Simulation summary

Calculations on antipolar orthorhombic (Pbca) ZrO2 with uncompensated vacancies on 3.12% of the O sites (clamped to the polar phase's (111) plane at 0% biaxial strain, in its own lowest orientation, Zr32O62 cell) with r2SCAN+rVV10 yield a mean Bader charge of Zr of 2.61 e and a mean Bader charge of O of -1.35 e.
Calculations on ZrSi2 (Cmcm) with r²SCAN yield a mean Bader charge of Zr of 1.44 e and a mean Bader charge of Si of -0.72 e.
Calculations on polar orthorhombic (Pca21) ZrO2 with Mg on 6.25% of the cation sites and compensating vacancies on 3.12% of the O sites ((001) film at 0% biaxial strain, one quasi-random Zr30Mg2O62 cell) with r2SCAN+rVV10 (remark: the polar phase is strongly distorted) yield a mean Bader charge of Zr of 2.69 e.
With r2SCAN+rVV10, we obtain for polar orthorhombic (Pca21) ZrO2 with C on 3.12% of the anion sites and compensating vacancies on 3.12% of the O sites (stress-free, Zr32C2O60 cell) a mean Bader charge of Zr of 2.65 e, a mean Bader charge of O of -1.35 e and a mean Bader charge of C of -1.92 e.